Simulation summary

CeMgNi4 (F-43m) | r²SCAN | density: 7.86 g/cm3 | decomposition energy ΔEd (compound minus competing phases): -40 meV per atom | cohesive energy: 4.38 eV atom⁻¹ | N(EF): 0.28 per eV per atom
PdTl2As (R3m) | r2SCAN+rVV10 | B0: 41 GPa
CuAu2AsS4 (I-42m) | HSE06 | formation energy: -0.01 eV atom⁻¹
Ag4SnSe4 (Cmcm) | r2SCAN+rVV10 | density: 6.35 g/cm3 | decomposition energy ΔEd (compound minus competing phases): 57 meV per atom | cohesive energy: 3.17 eV atom⁻¹
CaMgTi2O6 (Pmc21) | r²SCAN | calculated bandgap energy: 3.04 eV
TmSbO4 (P-1) | r²SCAN | atomic volume: 12.1 Å3/atom
ZrMoN (P4/nmm) | r²SCAN | elongation of the equilibrium morphology: 1 | equilibrium crystal shape (ECS) flatness: 1.4 | surface area fraction of the dominant form on the equilibrium crystal shape: 54 % | area-averaged γ of the equilibrium crystal shape (ECS): 1.86 J m-2 | formation energy of a 5 nm nanoparticle: -1.043 eV atom⁻¹ | Wadell sphericity of the Wulff polyhedron: 0.81
Ti2As (I4/mmm) | r²SCAN | formation energy: -0.93 eV atom⁻¹
CsSmSiS4 (P212121), C interstitial defect | r2SCAN+rVV10 (remark: with the framework broken) | binding energy of an extra carbon atom to the host lattice: -3.68 eV
Hf2TcAl (P4/mmm) | r²SCAN | B0: 154 GPa
Mg8Hg7ZnSi16As32 (I-4) | r2SCANh | calculated bandgap energy: 1.68 eV
TiIrBe2 (Fm-3m) | r²SCAN | magnetization M: 0.00 Bohr magnetons per atom